compound & symmetry & system & functional & remark & WF [eV] & observed \\
\hline
L21 Ru$_{2}$FeSi & - & (1 1 0) surface plane, d$_{slab}$ = 8.3 Å & DFT-r2SCAN & - & 4.7 & - \\
iron tantalum oxide (FeTa$_{2}$O$_{6}$) & No. 136 & (1 0 0) surface plane, d$_{slab}$ = 4.8 Å & DFT-PBEsol & - & 5.0 & - \\
C & - & $\mathrm{N_{C}}$ in a sheet, 1 in every 32 substituted & r2SCAN+D3(BJ) & - & 3.5 & - \\
YCu2Er & Fm-3m & (110) surface, 4.8 Å film & DFT-PBE & doubtful & 3.0 & - \\
intermetallic TaMn$_{2}$Al & No. 225 & (1 1 0) surface plane, d$_{slab}$ = 8.4 Å & DFT-PBE & - & 4.7 & - \\
lithium yttrium aluminum silicide (LiYAlSi$_{2}$) & No. 44 & (1 0 0) surface plane, d$_{slab}$ = 8.1 Å & DFT-PBEsol & - & 3.8 & - \\
intermetallic Al$_{3}$Ag & No. 221 & (1 1 1) surface plane, d$_{slab}$ = 14.1 Å & DFT-PBE & - & 4.1 & - \\
Zr2CO & P4/mmm & (110) surface, 4.6 Å film & DFT-PBE & - & 2.6 & - \\
beta-brass (CuZn) & - & (1 1 0) surface plane, d$_{slab}$ = 10.5 Å & DFT-PBEsol & - & 4.8 & - \\
ordered Mo$_{0.25}$W$_{0.75}$Te$_{2}$ & - & nanosheet & DFT-PBEsol & - & 4.5 & - \\
thorium copper germanide (ThCu$_{2}$Ge$_{2}$) & - & (100) slab, approximately 8 Å thick, indexed in the ordered unit cell, with Ni on the outermost Cu sites & r2SCAN+SOC & - & 4.1 & - \\
intermetallic Al$_{2}$Ru & No. 225 & (1 1 0) surface plane, d$_{slab}$ = 8.2 Å & DFT (LDA) & - & 4.6 & - \\
rocksalt ZrN & No. 225 & (0 0 1) surface plane, d$_{slab}$ = 9.1 Å & DFT-PBEsol & - & 2.2 & ZrN (Fm-3m): work function 3.9 eV \\
HfSeTe & No. 156 & nanosheet, 1-layer & optB86b-vdW & - & 4.9 & - \\
intermetallic MgAl & No. 166 & (10$\bar{1}$0) surface plane, d$_{slab}$ = 10.5 Å & DFT-PBEsol & - & 3.7 & - \\
Te & - & (0001) slab, around 14 angstroms thick, outermost tellurium swapped out for selenium & PBEsol+D3(BJ) & - & 5.0 & - \\
SrSnP & P4/nmm & (100) surface, 4.3 Å film & DFT (LDA) & - & 3.3 & - \\
intermetallic Mn$_{3}$Ir & - & (0001) slab, around 8 angstroms thick, outermost manganese swapped out for magnesium & DFT-PBEsol & - & 4.2 & - \\
rocksalt HfN & - & (0 0 1) surface plane, d$_{slab}$ = 11.2 Å & DFT (LDA) & - & 2.6 & HfN (Fm-3m): work function 3.7 eV \\
intermetallic CoPtAl$_{2}$ & No. 26 & (0 1 0) surface plane, d$_{slab}$ = 10.3 Å & DFT-PBE & - & 4.9 & - \\
titanium tantalum silicide (TiTaSi$_{2}$) & No. 71 & (1 0 0) surface plane, d$_{slab}$ = 5.3 Å & DFT-PBE & - & 4.3 & - \\
Si$_{2}$CGe & No. 160 & (11$\bar{2}$0) surface plane, d$_{slab}$ = 6.9 Å & DFT-PBE & - & 4.5 & - \\
intermetallic MnFeNi$_{2}$ & No. 119 & (1 0 0) surface plane, d$_{slab}$ = 3.6 Å & DFT (LDA) & - & 3.7 & - \\
SnGeBiSb3Se8 & - & sheet & DFT-PBEsol & doubtful & 5.5 & - \\
fluorite-type PtIn$_{2}$ & - & (1 1 1) surface plane, d$_{slab}$ = 7.5 Å & DFT-PBEsol & - & 4.0 & - \\
TlGaSeTe & - & nanosheet & DFT-PBE & doubtful & 4.7 & - \\
tetragonal WSi$_{2}$ & - & (1 1 0) surface plane, d$_{slab}$ = 13.6 Å & DFT-PBEsol & - & 4.4 & WSi2 (I4/mmm): work function 4.7 eV (300 K) \\
hexagonal close-packed Ru & - & (0001) surface plane, d$_{slab}$ = 10.6 Å & DFT-PBEsol & - & 5.1 & work function 5.52 eV (single crystal, (0001) face, photoemission) \\
In & - & (001) slab, around 11 angstroms thick, outermost indium swapped out for aluminum & DFT-PBE & - & 4.2 & - \\
intermetallic NbRu$_{3}$Al$_{2}$ & No. 65 & (0 1 0) surface plane, d$_{slab}$ = 12.7 Å & DFT-PBEsol & - & 4.7 & - \\
intermetallic TiTaRu$_{2}$ & No. 123 & (1 1 0) surface plane, d$_{slab}$ = 4.3 Å & DFT-PBEsol & - & 4.4 & - \\
hcp Ni & - & (0001) surface plane, d$_{slab}$ = 4.1 Å & DFT-PBE & - & 5.0 & Ni (Fm-3m): work function 5.35 eV \\